Simulation summary

When a Sn atom (in C6H18N3Sn; bonded to 3 N, and to 2 Al of the surface) of reacted Sn(NMe2)4 (split into C6H18N3Sn (on Al) and C2H6N (on Al)) on clean Al(111) (adsorption density 0.91 nm⁻²) is calculated with r²SCAN+rVV10 (remark: other products may be lower), the d_min(Sn–N) is 2.06 Å, the largest bonded Sn–N distance is 2.48 Å, the minimum Sn–Al bond distance to the substrate is 2.74 Å, the distance from Sn to the farthest surface Al atom bonded to it is 2.77 Å and the Δz above the uppermost heavy atom of the adsorbate-free surface is 2.4 Å.